{"compound": "Al3RhCu2", "space_group": "Cmmm", "method": "hybrid DFT (HSE06)", "min. optical phonon freq. at Γ (imag. as negative) [cm⁻¹]": 85.54}
{"compound": "AuSn2Sb", "space_group": "R-3m", "system": "+3% biaxial strain in the (0001) plane, other dimensions held", "method": "PET-OMAD-S (machine-learned potential)", "min. optical phonon freq. at Γ (imag. as negative) [cm⁻¹]": 54.46}
{"compound": "ordered Mg0.4Hg0.4Zn0.2S", "space_group": "R3m", "method": "hybrid DFT (HSE06)", "min. optical phonon freq. at Γ (imag. as negative) [cm⁻¹]": 24.27}
{"compound": "SnCdAsSb", "space_group": "R3m", "method": "HSE12", "min. optical phonon freq. at Γ (imag. as negative) [cm⁻¹]": 40.54}